Computed values

## bare wurtzite ZnO(10-10), ordered monolayer of the phosphonic acid C6H7O3P (R-PO(OH)2 → RPO3H* + H*, R = phenyl, H* on a surface anion)
optB88-vdW on rev-vdW-DF2 geometries results
remark: not checked against measurements; a small difference, which magnifies errors; at one density or more, protons moved, so the layer isn't quite the equation's product
reaction energy per added molecule (on going from 2.39 to 2.98 per nm², negative if favourable): -3.6 eV
reaction energy per added molecule (on going from 2.98 to 3.98 per nm², negative if favourable): -2.7 eV

## adsorbate-free Mo(110) surface, ordered monolayer of the alcohol C4H10O (R-OH → RO* + ½ H2, R = butyl)
optB88-vdW on rev-vdW-DF2 geometries results
remark: not checked against measurements; a small difference, which magnifies errors
reaction energy per added molecule (on going from 3.58 to 4.09 per nm², negative if favourable): -1.7 eV
reaction energy per added molecule (on going from 4.09 to 4.77 per nm², negative if favourable): -1.6 eV

## bare rutile SnO₂(110), ordered monolayer of the phosphonic acid C10H6F17O3P (R-PO(OH)2 → RPO3H* + H*, R = 1H,1H,2H,2H-perfluorodecyl, H* on a surface anion)
optB88-vdW on rev-vdW-DF2 geometries results
remark: not checked against measurements; sensitive to the slab's thickness; a small difference, which magnifies errors; at one density or more, protons moved, so the layer isn't quite the equation's product
reaction energy per added molecule (on going from 1.86 to 2.33 per nm², negative if favourable): -5.1 eV

## adsorbate-free Ir(111) surface, ordered monolayer of the amine C6H7N (R-NH2 → RNH2*, R = phenyl)
rev-vdW-DF2 results
remark: not checked against measurements; a thicker slab probably binds a little more strongly; a small difference, which magnifies errors; at one density or more, not every molecule is bonded to the surface
reaction energy per added molecule (on going from 3.93 to 4.49 per nm², negative if favourable): -0.5 eV
reaction energy per added molecule (on going from 4.49 to 5.24 per nm², negative if favourable): -0.1 eV